Simulation summary

r2SCAN+SOC predicts that a neutral Hf vacancy in Hf4SnGe (space group P4/mcc) (24-atom cell) has a density of states N(E) averaged over approximately E<sub>F</sub> ± 0.4 eV of 0.645 states/eV per atom.

BEEF-vdW predicts that rhombohedral Pt<sub>2</sub>Au<sub>2</sub>Mg<sub>3</sub>Ag (space group R-3m, No. 166) (remark: doubtful) has a density of states N(E) averaged over approximately E<sub>F</sub> ± 0.4 eV of 0.401 states/eV per atom.